Simulation summary

With HSE, we obtain for Cu$_{2}$HgSiS$_{4}$ [I$\bar{4}$, #82] a computed band gap of 2.01 eV. With HSE, we obtain for KLuMg$_{6}$S$_{8}$ [R$\bar{3}$m, #166] a computed band gap of 3.82 eV.